| Compound | System | Method | Remark | Result |
|---|---|---|---|---|
| Ar at the Σ7 (321)[-111] symmetric tilt grain boundary in bcc Mo | Γ = 1/0.93 atoms/nm² | DFT (r2SCAN) | only its sign was checked against measurements | change in ideal work of separation per segregant atom, Rice-Wang thermodynamic model, segregant at its most favourable site on either fracture surface (negative if embrittling) -6.39 eV; solute-induced change in work of separation, with the solute at its most stable site on either fracture surface -1.10 J/m2 |
| fcc Rh Σ9 (221)[1-10] symmetrical tilt grain boundary with Ge impurity | Γ = 1/0.87 atoms/nm² | DFT (PBEsol) | only its sign in r2SCAN was checked against measurements | change in ideal work of separation per segregant atom, Rice-Wang thermodynamic model, segregant at its most favourable site on either fracture surface (negative if embrittling) -1.03 eV |
| substitutional Ta on the Co site at the coincidence-site interface of Si-terminated CoSi2(111) and N-terminated WC-structured TaN(0001) | solute coverage 1 atom per 0.86 nm², 7:12 coincidence cell, 10.9° rotation, TaN strained -2.2% and -2.2% | DFT (r2SCAN) | this method missed its lab check; an idealized interface, with no sites tried inside the TaN; may depend strongly on the coverage; a lower structure may exist; the clean interface may be only metastable; the conductor would break within itself first; the fracture surfaces are metastable | change in ideal work of separation per segregant atom, Rice-Wang thermodynamic model, segregant on the TaN fracture surface (negative if embrittling) -0.27 eV; ΔW_sep (solute on the TaN fracture surface) -0.05 J/m2 |
| substitutional Mo on the Rh site at the Σ3 (111)[1-10] symmetric tilt grain boundary of CsCl-type RhAl | Γ = 1/0.61 atoms/nm² | RPBE | not checked against measurements; the fracture surfaces are metastable | change in ideal work of separation per segregant atom, Rice-Wang thermodynamic model, segregant at its most favourable site on either fracture surface (negative if embrittling) 1.07 eV |
| W-for-Ru substitution at the Σ5 (210)[001] symmetric tilt grain boundary in RuAl of CsCl type | Γ = 1/1.19 atoms/nm² | DFT (r2SCAN) | not checked against measurements; the host has moments that may be an artifact | change in ideal work of separation per segregant atom, Rice-Wang thermodynamic model, segregant at its most favourable site on either fracture surface (negative if embrittling) -0.42 eV; solute-induced change in work of separation, with the solute at its most stable site on either fracture surface -0.06 J/m2; fracture-surface segregation energy, lowest over the sites of both surfaces, relative to substitutional solute in bulk RuAl (negative = attractive) -2.26 eV |
| Mo substituting for Al at the Al3Sc(111)/N-terminated WC-type TaN(0001) coincidence interface | solute coverage 1 atom per 0.87 nm², 1:4 coincidence cell, 0° rotation, TaN strained -1.6% and -1.6% | RPBE | the same calculation in r2SCAN missed its lab check; an idealized interface, with no sites tried inside the TaN; a lower, rearranged form isn't counted; the conductor would break within itself first; the fracture surfaces are metastable | change in ideal work of separation per segregant atom, Rice-Wang thermodynamic model, segregant on the Al3Sc fracture surface (negative if embrittling) 0.40 eV |
| S at the (10-13)[1-210] symmetric tilt grain boundary of hcp Ru | Γ = 1/0.67 atoms/nm² | RPBE | only its sign in r2SCAN was checked against measurements | change in ideal work of separation per segregant atom, Rice-Wang thermodynamic model, segregant at its most favourable site on either fracture surface (negative if embrittling) -3.37 eV |
| Mn-for-Al substitution at the Σ5 (210)[001] symmetric tilt grain boundary in NiAl of CsCl type | Γ = 1/0.73 atoms/nm² | RPBE | not checked against measurements | free-surface minus interface segregation energy per solute atom (Rice-Wang, negative = embrittling), with the solute at its as-cleaved surface site 0.36 eV |
| Zr-for-Al substitution at the (101)[010] symmetric tilt grain boundary in the θ phase CuAl2 | Γ = 1/0.92 atoms/nm² | RPBE | not checked against measurements; a lower structure of the clean boundary exists | change in ideal work of separation per segregant atom, Rice-Wang thermodynamic model, segregant at its most favourable site on either fracture surface (negative if embrittling) 0.31 eV |
| indium at the coincidence-lattice interface of ruthenium (0001) with the titanium-terminated (111) face of TiN | solute coverage 1 atom per 1.01 nm², 16:13 coincidence cell, 13.9° rotation, TiN strained 0.3% and 0.3% | DFT (r2SCAN) | this method missed its lab check; an idealized interface, with no sites tried inside the TiN; the conductor would break within itself first | Rice-Wang strengthening energy per solute atom (positive = strengthening, negative = embrittling), solute remaining on the Ru surface -1.73 eV; solute-induced change in work of separation, with the solute on the Ru side after fracture -0.27 J/m2 |
| substitutional Cu on the Co sublattice at the Σ9 (221)[1-10] symmetric tilt boundary of CaF2-type CoSi2 | Γ = 1/1.27 atoms/nm² | DFT (PBEsol) | not checked against measurements | change in ideal work of separation per segregant atom, Rice-Wang thermodynamic model, segregant at its most favourable site on either fracture surface (negative if embrittling) -0.66 eV |
| Mg solute atom at the [1-10]-axis Σ11 symmetric tilt CSL boundary on the (332) plane of fcc Al | Γ = 1/1.12 atoms/nm² | DFT (r2SCAN) | only its sign was checked against measurements | change in ideal work of separation per segregant atom, Rice-Wang thermodynamic model, segregant at its most favourable site on either fracture surface (negative if embrittling) -0.27 eV; solute-induced change in work of separation, with the solute at its most stable site on either fracture surface -0.04 J/m2 |
| zinc impurity at the asymmetric Σ9 CSL boundary on (111)/(-1-15), tilted about [1-10], in fcc Cu | Γ = 1/1.00 atoms/nm² | RPBE | only its sign in r2SCAN was checked against measurements | free-surface minus interface segregation energy per solute atom (Rice-Wang, negative = embrittling), with the solute at its as-cleaved surface site -0.09 eV |
| Cu solute at the Ir(111)∥bcc-Ta(110) CSL interface | A = 0.77 nm² per solute, coincidence lattice of 6:5 surface meshes, azimuthal rotation 19.5°, Ta strained by 0.8% and -1.3% | DFT (r2SCAN) | this method missed its lab check; an idealized interface, with no sites tried inside the Ta; the conductor would break within itself first | Rice-Wang strengthening energy per solute atom (positive = strengthening, negative = embrittling), solute remaining on the Ta surface -0.24 eV; solute-induced change in work of separation, with the solute on the Ta side after fracture -0.05 J/m2 |
| Si-site Al at the commensurate tetragonal MoSi2(110)/TiN(111) heterointerface, N-terminated on the TiN side | solute coverage 1 atom per 0.71 nm², 4:9 coincidence cell, 0.1° rotation, TiN strained 0.9% and 0.6% | RPBE | the same calculation in r2SCAN missed its lab check; an idealized interface, with no sites tried inside the TiN; the fracture surfaces are metastable | change in ideal work of separation per segregant atom, Rice-Wang thermodynamic model, segregant on the MoSi2 fracture surface (negative if embrittling) 0.24 eV |
| W substituting for Al at the coincidence interface of Al-terminated θ-CuAl2(001) with Ti(0001) | A = 1.08 nm² per solute, coincidence lattice of 3:15 surface meshes, azimuthal rotation 15°, Ti strained by 0.1% and -3.6% | DFT (PBEsol) | the same calculation in r2SCAN missed its lab check; an idealized interface, with no sites tried inside the Ti; the partner has distorted; the interface was relaxed in a higher electronic state; the conductor would break within itself first; the fracture surfaces are metastable | Rice-Wang strengthening energy per solute atom (positive = strengthening, negative = embrittling), solute remaining on the Ti surface 2.55 eV |
| F at the Cu/TiN coincidence phase boundary with (111) planes facing each other and Ti-terminated TiN | solute coverage 1 atom per 0.66 nm², 4:3 coincidence cell, 30° rotation, TiN strained -2.4% and -2.4% | RPBE | the same calculation in r2SCAN missed its lab check; an idealized interface, with no sites tried inside the TiN; the conductor would break within itself first | Rice-Wang strengthening energy per solute atom (positive = strengthening, negative = embrittling), solute remaining on the Cu surface -0.78 eV |
| Ti replacing Si at the (101) twin boundary in NiSi with the MnP structure | Γ = 1/1.01 atoms/nm² | RPBE | not checked against measurements; the fracture surfaces are metastable | change in ideal work of separation per segregant atom, Rice-Wang thermodynamic model, segregant at its most favourable site on either fracture surface (negative if embrittling) 0.21 eV |
| (100) twin boundary in monoclinic HfO2 with Zr substituted on a Hf site | q = 0, boundary area per solute 1.10 nm² | DFT (PBEsol) | not checked against measurements | change in ideal work of separation per segregant atom, Rice-Wang thermodynamic model, segregant at its most favourable site on either fracture surface (negative if embrittling) -0.16 eV |
| Co substituting for Cu at the coincidence interface of Al-terminated θ-CuAl2(001) with TiN(001) | one solute atom per 0.72 nm², matched at 1:4 surface cells, rotated by 0°, TiN strained by 0.3% and 0.3% | DFT (r2SCAN) | this method missed its lab check; an idealized interface, with no sites tried inside the TiN | change in ideal work of separation per segregant atom, Rice-Wang thermodynamic model, segregant on the CuAl2 fracture surface (negative if embrittling) 0.28 eV; ΔW_sep (solute on the CuAl2 fracture surface) 0.06 J/m2 |
| Mg at the coincidence interface of Rh(111) with Si-terminated 3C-SiC(111) | one solute atom per 0.75 nm², matched at 4:3 surface cells, rotated by 30°, SiC strained by 0.7% and 0.7% | DFT (r2SCAN) | this method missed its lab check; an idealized interface, with no sites tried inside the SiC; the conductor would break within itself first | Rice-Wang strengthening energy per solute atom (positive = strengthening, negative = embrittling), solute remaining on the Rh surface -0.36 eV; solute-induced change in work of separation, with the solute on the Rh side after fracture -0.08 J/m2 |
| Cu replacing Ta at the (10-12) twin boundary in TaN with the WC structure | Γ = 1/0.69 atoms/nm² | RPBE | not checked against measurements | free-surface minus interface segregation energy per solute atom (Rice-Wang, negative = embrittling), with the solute at its as-cleaved surface site 0.77 eV |
| Ti at the coincidence interface of Cu(111) with Ta-terminated rock-salt TaN(111) | one solute atom per 0.72 nm², matched at 13:9 surface cells, rotated by 13.9°, TaN strained by -2.3% and -2.3% | DFT (PBEsol) | the same calculation in r2SCAN missed its lab check; an idealized interface, with no sites tried inside the TaN; the partner has distorted; the conductor would break within itself first | change in ideal work of separation per segregant atom, Rice-Wang thermodynamic model, segregant on the TaN fracture surface (negative if embrittling) 0.46 eV |
| rhenium solute at the Σ5 (210)[001] coincidence-site-lattice symmetric tilt boundary in bcc tungsten | Γ = 1/0.90 atoms/nm² | RPBE | only its sign in r2SCAN was checked against measurements | change in ideal work of separation per segregant atom, Rice-Wang thermodynamic model, segregant at its most favourable site on either fracture surface (negative if embrittling) 0.05 eV |